Simulation summary

chalcopyrite AgGaS2 (I-42d), (100) biaxial strain, ε = +2.4% / r2SCAN meta-GGA / onset of strong absorption (10 per μm): 2.875 eV / reflectance at 589 nm: 22.05 % / refractive index at 589 nm: 2.761 / extinction coefficient at 589 nm: 0.151 / refractive index at 193 nm: 2.457 / extinction coefficient at 193 nm: 1.554; vs experiment: unstrained AgGaS2 (chalcopyrite, I-42d): refractive index 2.4
Pb3MoO6 (C2/m), (001) biaxial strain, ε = -3% / r2SCAN meta-GGA / onset of strong absorption (10 per μm): 2.354 eV / reflectance at 589 nm: 29.78 % / refractive index at 589 nm: 3.394 / extinction coefficient at 589 nm: 0.161 / refractive index at 193 nm: 1.893 / extinction coefficient at 193 nm: 1.266
Li2BaSiO4 (I-42m), +2% biaxial strain in the (100) plane, other dimensions held / B3PW91 / onset of strong absorption (10 per μm): 7.702 eV / reflectance at 589 nm: 6.459 % / refractive index at 589 nm: 1.681 / extinction coefficient at 589 nm: 0.000 / refractive index at 193 nm: 1.906 / extinction coefficient at 193 nm: 0.000
Hf2Zr2S7Se (P3m1) / r2SCAN+D3(BJ) / onset of strong absorption (10 per μm): 1.904 eV / reflectance at 589 nm: 36.56 % / refractive index at 589 nm: 3.791 / extinction coefficient at 589 nm: 0.975 / refractive index at 193 nm: 2.317 / extinction coefficient at 193 nm: 1.969
K2MgCl2I2 (I4/mmm), at 0.5 GPa / DFT (PBEsol) / onset of strong absorption (10 per μm): 5.014 eV / reflectance at 589 nm: 10.65 % / refractive index at 589 nm: 1.969 / extinction coefficient at 589 nm: 0.000 / refractive index at 193 nm: 2.519 / extinction coefficient at 193 nm: 1.425
CsSrBi (P4/nmm), at 1 GPa / mBJ / onset of strong absorption (10 per μm): 2.380 eV / reflectance at 589 nm: 27.38 % / refractive index at 589 nm: 3.194 / extinction coefficient at 589 nm: 0.062 / refractive index at 193 nm: 0.940 / extinction coefficient at 193 nm: 1.119
Mg2LaTaO6 (R-3), at 7.5 GPa / DD-RSH-CAM / onset of strong absorption (10 per μm): 7.316 eV / reflectance at 589 nm: 9.292 % / refractive index at 589 nm: 1.877 / extinction coefficient at 589 nm: 0.000 / refractive index at 193 nm: 2.262 / extinction coefficient at 193 nm: 0.000
Ca3SnF2 (Cmcm), at 1 GPa / optPBE-vdW / onset of strong absorption (10 per μm): 1.423 eV / reflectance at 589 nm: 42.61 % / refractive index at 589 nm: 2.811 / extinction coefficient at 589 nm: 2.252 / refractive index at 193 nm: 0.684 / extinction coefficient at 193 nm: 1.188
Ba2CuInO3S (P4/nmm) / r2SCAN meta-GGA / onset of strong absorption (10 per μm): 2.984 eV / reflectance at 589 nm: 17.94 % / refractive index at 589 nm: 2.457 / extinction coefficient at 589 nm: 0.163 / refractive index at 193 nm: 2.518 / extinction coefficient at 193 nm: 0.986
HfSn4S4Se6 (P3m1), +2% (0001) biaxial strain, out-of-plane dimension fixed / HSE06+D3(BJ) / onset of strong absorption (10 per μm): 2.439 eV / reflectance at 589 nm: 29.15 % / refractive index at 589 nm: 3.336 / extinction coefficient at 589 nm: 0.186 / refractive index at 193 nm: 2.460 / extinction coefficient at 193 nm: 2.236
CdAs2 (I4122), (110) biaxial strain, ε = -1% / r2SCAN+D3(BJ) / onset of strong absorption (10 per μm): 1.907 eV / reflectance at 589 nm: 43.27 % / refractive index at 589 nm: 4.699 / extinction coefficient at 589 nm: 0.810 / refractive index at 193 nm: 1.301 / extinction coefficient at 193 nm: 2.267
PbGe3Te4 (R3m), at 3 GPa / r2SCAN meta-GGA / onset of strong absorption (10 per μm): 1.046 eV / reflectance at 589 nm: 62.91 % / refractive index at 589 nm: 5.003 / extinction coefficient at 589 nm: 4.234 / refractive index at 193 nm: 0.975 / extinction coefficient at 193 nm: 2.039
HfTiFe3As2 (R3m) / revTPSS / onset of strong absorption (10 per μm): 1.143 eV / reflectance at 589 nm: 53.62 % / refractive index at 589 nm: 4.639 / extinction coefficient at 589 nm: 2.864 / refractive index at 193 nm: 2.049 / extinction coefficient at 193 nm: 2.387
stillwellite-type PbBPO5, (10-10) biaxial strain, ε = -1.2% / DFT (PBEsol) / onset of strong absorption (10 per μm): 4.907 eV / reflectance at 589 nm: 11.24 % / refractive index at 589 nm: 2.009 / extinction coefficient at 589 nm: 0.000 / refractive index at 193 nm: 2.599 / extinction coefficient at 193 nm: 0.863
Ca2AuO2I (R-3m), +0.75% biaxial strain in the (10-10) plane / HSE06 hybrid DFT / onset of strong absorption (10 per μm): 4.227 eV / reflectance at 589 nm: 12.98 % / refractive index at 589 nm: 2.126 / extinction coefficient at 589 nm: 0.000 / refractive index at 193 nm: 2.519 / extinction coefficient at 193 nm: 1.212
AgAlGeS4 (I-4) / TASK / onset of strong absorption (10 per μm): 3.423 eV / reflectance at 589 nm: 16.37 % / refractive index at 589 nm: 2.359 / extinction coefficient at 589 nm: 0.000 / refractive index at 193 nm: 2.614 / extinction coefficient at 193 nm: 1.441
BAsH5Br (Cmc21) / HSE06+D3 / onset of strong absorption (10 per μm): 6.204 eV / reflectance at 589 nm: 6.693 % / refractive index at 589 nm: 1.698 / extinction coefficient at 589 nm: 0.000 / refractive index at 193 nm: 2.268 / extinction coefficient at 193 nm: 0.340
Sc2In2As3F3 (C2), on the lattice of Sc2In2P3F3 / DFT (PBEsol) / onset of strong absorption (10 per μm): 1.313 eV / reflectance at 589 nm: 42.48 % / refractive index at 589 nm: 3.677 / extinction coefficient at 589 nm: 1.922 / refractive index at 193 nm: 1.328 / extinction coefficient at 193 nm: 1.665
Ga2Al2NAs3 (P-4m2) / r2SCAN meta-GGA / onset of strong absorption (10 per μm): 2.022 eV / reflectance at 589 nm: 30.17 % / refractive index at 589 nm: 3.354 / refractive index at 193 nm: 1.711 / extinction coefficient at 193 nm: 2.786
Ti2Cl3Br3 (Amm2), +3% biaxial strain in the (010) plane / rev-vdW-DF2 / onset of strong absorption (10 per μm): 1.019 eV / reflectance at 589 nm: 15.88 % / refractive index at 589 nm: 2.282 / extinction coefficient at 589 nm: 0.282 / refractive index at 193 nm: 1.610 / extinction coefficient at 193 nm: 1.047
Mg4ZnHgAs4 (P3m1) / r2SCAN meta-GGA / onset of strong absorption (10 per μm): 1.732 eV / reflectance at 589 nm: 41.59 % / refractive index at 589 nm: 4.294 / extinction coefficient at 589 nm: 1.174 / refractive index at 193 nm: 1.131 / extinction coefficient at 193 nm: 2.549
cinnabar-type HgSe, shear strain of +1.2% between the [11-20] and [1-100] directions / r2SCAN+D3(BJ) / onset of strong absorption (10 per μm): 2.265 eV / reflectance at 589 nm: 36.75 % / refractive index at 589 nm: 4.069 / extinction coefficient at 589 nm: 0.190 / refractive index at 193 nm: 1.084 / extinction coefficient at 193 nm: 1.739; vs experiment: unstrained HgSe (F-43m): refractive index 3.46 (at 589 nm)
Hf2Fe2Ir2AlGa (P-4m2) / HSE06 hybrid DFT / onset of strong absorption (10 per μm): 1.456 eV / reflectance at 589 nm: 51.03 % / refractive index at 589 nm: 5.706 / extinction coefficient at 589 nm: 1.282 / refractive index at 193 nm: 2.178 / extinction coefficient at 193 nm: 2.611
K2TlPO4 (Imm2) / QSGW / onset of strong absorption (10 per μm): 7.327 eV / reflectance at 589 nm: 5.877 % / refractive index at 589 nm: 1.640 / extinction coefficient at 589 nm: 0.000 / refractive index at 193 nm: 1.885 / extinction coefficient at 193 nm: 0.000
K2AuAgTe2 (C2/m) / DFT (PBEsol) / onset of strong absorption (10 per μm): 1.739 eV / reflectance at 589 nm: 27.16 % / refractive index at 589 nm: 2.682 / extinction coefficient at 589 nm: 1.082 / refractive index at 193 nm: 1.190 / extinction coefficient at 193 nm: 1.346
BaAlCuS3 (Cmcm) / HSE06 hybrid DFT / onset of strong absorption (10 per μm): 3.221 eV / reflectance at 589 nm: 21.64 % / refractive index at 589 nm: 2.738 / extinction coefficient at 589 nm: 0.048 / refractive index at 193 nm: 2.739 / extinction coefficient at 193 nm: 1.413
CaTiP2O8 (C2/m) / HSE06 hybrid DFT / onset of strong absorption (10 per μm): 4.743 eV / reflectance at 589 nm: 8.574 % / refractive index at 589 nm: 1.828 / extinction coefficient at 589 nm: 0.000 / refractive index at 193 nm: 1.772 / extinction coefficient at 193 nm: 0.252
SnCd3S4 (Pm) / mBJ / onset of strong absorption (10 per μm): 2.874 eV / reflectance at 589 nm: 20.52 % / refractive index at 589 nm: 2.656 / extinction coefficient at 589 nm: 0.035 / refractive index at 193 nm: 1.913 / extinction coefficient at 193 nm: 1.496
Ca2CdZnSe4 (Fmm2) / r2SCAN50 / onset of strong absorption (10 per μm): 5.262 eV / reflectance at 589 nm: 10.93 % / refractive index at 589 nm: 1.988 / extinction coefficient at 589 nm: 0.000 / refractive index at 193 nm: 2.878 / extinction coefficient at 193 nm: 0.483
ordered HgSe0.75S0.25 (Pm) / HSE06+D3(BJ) / onset of strong absorption (10 per μm): 3.107 eV / refractive index at 589 nm: 3.060 / extinction coefficient at 589 nm: 0.001 / refractive index at 193 nm: 1.437 / extinction coefficient at 193 nm: 2.146
BaAl2TiO6 (R-3), on the lattice of BaAl2HfO6 / TASK / onset of strong absorption (10 per μm): 4.204 eV / reflectance at 589 nm: 8.413 % / refractive index at 589 nm: 1.817 / extinction coefficient at 589 nm: 0.000 / refractive index at 193 nm: 1.987 / extinction coefficient at 193 nm: 0.278
lakargiite (CaZrO3), uniaxial strain ∥ [010]: -0.8% / r2SCAN meta-GGA / onset of strong absorption (10 per μm): 4.940 eV / reflectance at 589 nm: 12.78 % / refractive index at 589 nm: 2.113 / extinction coefficient at 589 nm: 0.000 / refractive index at 193 nm: 2.552 / extinction coefficient at 193 nm: 1.259; vs experiment: unstrained CaZrO3 (orthorhombic perovskite, Pnma): refractive index 2.05 (at 589 nm, least principal value)